DFT results

crystal, space group, system, theory, result
LiScSnF6, No. 149, -, r2SCAN shifted to the HSE06 gap, static refractive index n(0) 1.64; high-frequency dielectric constant 2.68; refractive index n (λ = 589 nm) 1.66; long-wavelength Δn 0.002; birefringence at 589 nm 0.001; Abbe's number 33
Pu2OBr3, No. 12, -, r2SCAN+rVV10 shifted to the HSE06 gap, "refractive index at 589 nm for light polarized along b 1.27; index of refraction at 57° to the a-axis for a wavelength of 589 nm 1.87; refractive index (589 nm, 29° from c) 2.30"
RbCuPuCl5, C2/c, -, r2SCAN+U, net spin moment 0.6 μ_B/atom
C13H14Cl2N2Zn, No. 11, -, HSE06, "theoretical smallest direct band-gap energy Eg,dir 4.90 eV; theoretical electronic band gap Eg with SOC included 4.81 eV"
CaPd2PtB, No. 123, -, r²SCAN, hyperbolic spectral bandwidth Δ(ħω) 0.00 eV; absorptive part ε2 of the interband dielectric function averaged from 800 to 2500 nm 18
ordered Sr0.8Ca0.2, No. 12, -, r²SCAN, elastic stiffness constant C11 23.5 GPa; elastic stiffness constant C12 5.8 GPa; elastic stiffness constant C13 8.0 GPa; elastic stiffness constant C22 21.7 GPa; elastic stiffness constant C23 10.4 GPa; elastic stiffness constant C33 18.7 GPa
C14H13NO2, No. 2, -, r2SCAN+rVV10, modulus of elasticity in shear 4.4 GPa; Young modulus 11.6 GPa; Poisson's ratio (μ) 0.33; mass per unit volume 1.37 g/cm³; bulk modulus 10.6 GPa; Ranganathan–Ostoja-Starzewski anisotropy index 3.2
C14H11EuN2O11, No. 2, -, r2SCAN+rVV10, mass per unit volume 2.34 g/cm³
Ti2PdCu3Al2, No. 115, -, r²SCAN, mean Bader charge on titanium atoms 1.39 e; mean Bader charge on palladium atoms -1.92 e; mean Bader charge on copper atoms -1.17 e; mean Bader charge on aluminum atoms 1.32 e
MnSb4S7, No. 12, -, r2SCAN+rVV10, average electron effective mass 0.25 mₑ
LaCr2AmO6, No. 26, -, r2SCAN+U shifted to the HSE06 gap, optical absorption edge at 1 μm⁻¹ (direct transitions only) 3.13 eV; theoretical offset of the absorption onset above the band gap 0.04 eV; optical absorption edge at 10 μm⁻¹ (direct transitions only) 3.25 eV; absorption coefficient at 589 nm from direct transitions 0.00 per μm; ideal solar cell efficiency for a 0.5 μm thick absorber with direct absorption only 3.0 %
La6BiSb2As3, C2/m, -, r2SCAN+rVV10, elastic stiffness constant C11 142 GPa; elastic stiffness constant C12 22.6 GPa; elastic stiffness constant C13 25.0 GPa; elastic stiffness constant C22 109 GPa; elastic stiffness constant C23 56.9 GPa; elastic stiffness constant C33 107 GPa
AgPdSe2, No. 160, -, r²SCAN, ε2 at 3 eV excluding the intraband (Drude) term 5.3; ε2 at 5 eV excluding the intraband (Drude) term 5.0
Sr2SeBr2, No. 166, -, r2SCAN+rVV10 shifted to the HSE06 gap, optical absorption edge at 1 μm⁻¹ (direct transitions only) 4.71 eV; theoretical offset of the absorption onset above the band gap 0.32 eV; optical absorption edge at 10 μm⁻¹ (direct transitions only) 4.76 eV; absorption coefficient at 589 nm from direct transitions 0.00 per μm; ideal solar cell efficiency for a 0.5 μm thick absorber with direct absorption only 0.0 %
CaHgGa2Br8, No. 148, -, r2SCAN+rVV10 shifted to the HSE06 gap, refractive index perpendicular to the c axis at 589 nm 1.97; refractive index along the c axis at 589 nm 2.00
Cs2Li2UTe4, No. 12, -, r2SCAN+rVV10, average electron effective mass 6.10 mₑ
CaInTaO5, C2/c, -, r²SCAN, electron effective mass for density of states calculations 0.53 mₑ; conduction band effective density of states Nc at 300 K 9.7e+18 cm⁻³; CB1–CB2 separation 1.05 eV; hole mass 4.3 mₑ; density-of-states mass md* for holes 8.8 mₑ; effective density of states in the valence band at 300 K 6.5e+20 cm⁻³
BaAl11, I41/amd, -, r²SCAN, main component Vzz of the EFG tensor at Ba 1.45 ×10²¹ V/m²; Ba-site field-gradient asymmetry parameter 0.00; Ba NQCC (absolute value) 8.25 MHz; highest NQR transition frequency for Ba 4.12 MHz
C10H12N2O7, No. 1, -, r2SCAN + spin-orbit coupling, valence-band spin-splitting energy 0.00 meV; conduction-band spin splitting Δc 0.00 meV
K2InBiO, P21/m, -, r2SCAN+rVV10, average QTAIM atomic volume of K 23.1 Å³; average QTAIM atomic volume of In 23.6 Å³; average QTAIM atomic volume of Bi 56.9 Å³; average QTAIM atomic volume of O 20.5 Å³
Ba2CuAu3Sb4, No. 115, Sb-121 Moessbauer spectrometry, r2SCAN+rVV10, average Mössbauer isomer shift (IS) referenced to InSb -0.54 mm/s
CsPuSbO6, No. 74, -, r2SCAN shifted to the HSE06 gap, static refractive index n(0) 2.05; high-frequency dielectric constant 4.22; refractive index n (λ = 589 nm) 2.15; long-wavelength Δn 0.035; birefringence at 589 nm 0.063; optical absorption edge at 1 μm⁻¹ (direct transitions only) 2.71 eV
Ba2LaRuO6, No. 12, -, r²SCAN, main component Vzz of the EFG tensor at Ba -3.27 ×10²¹ V/m²; Ba-site field-gradient asymmetry parameter 0.86; Ba NQCC (absolute value) 18.7 MHz; highest NQR transition frequency for Ba 10.4 MHz; main component Vzz of the EFG tensor at La -2.55 ×10²¹ V/m²; La-site field-gradient asymmetry parameter 0.90
V3RhN, Pm-3m, -, r²SCAN, ε2 at 0.5 eV excluding the intraband (Drude) term 57; ε2 at 0.75 eV excluding the intraband (Drude) term 57; ε2 at 1 eV excluding the intraband (Drude) term 54; ε2 at 1.25 eV excluding the intraband (Drude) term 41; ε2 at 1.5 eV excluding the intraband (Drude) term 36; ε2 at 2 eV excluding the intraband (Drude) term 27
C3H2K2O5, P21/c, -, r2SCAN+rVV10, elastic stiffness constant C11 48.7 GPa; elastic stiffness constant C12 24.0 GPa; elastic stiffness constant C13 21.4 GPa; elastic stiffness constant C22 57.2 GPa; elastic stiffness constant C23 19.3 GPa; elastic stiffness constant C33 40.5 GPa
Ag2NiO2, No. 12, -, r²SCAN, ε2 at 3 eV excluding the intraband (Drude) term 8.3; ε2 at 5 eV excluding the intraband (Drude) term 4.0
Pd6In2H, No. 225, -, r²SCAN, plasma energy 4.17 eV; rms band velocity at the Fermi level 4.57 ×10⁵ m/s; product of electrical resistivity ρ and carrier mean free path λ 15.9 ×10⁻¹⁶ Ω m²
CsAuSeS2, C2/c, -, r2SCAN+rVV10, average electron effective mass 0.60 mₑ
RbPdPaS3, No. 63, -, r2SCAN+rVV10, electron effective mass for density of states calculations 17 mₑ; conduction band effective density of states Nc at 300 K 1.7e+21 cm⁻³; CB1–CB2 separation 0.00 eV; hole mass 1.7 mₑ; density-of-states mass md* for holes 2.9 mₑ; effective density of states in the valence band at 300 K 1.3e+20 cm⁻³
MgIn5Sn2, Pbam, -, r²SCAN, "optical dielectric constant (real part, 633 nm) -40; ε2 at 633 nm 19"
TaGeAs, No. 129, -, r²SCAN, normalized first moment of the occupied As 4s projected density of states about EF -11.63 eV; 4p-projected electron count per As site in the occupied bands 3.5; normalized first moment of the occupied As 4p projected density of states about EF -3.91 eV
chromium selenide bromide (CrSeBr), No. 59, -, r2SCAN+rVV10, magnetic moment at the Cr site 2.91 μ_B; magnetic moment at the Se site -0.15 μ_B